Simulation summary

NbMoCr2Al2C2 in P3m1 / SevenNet-l3i5 (machine-learned potential) / heat of formation: -0.3 eV atom⁻¹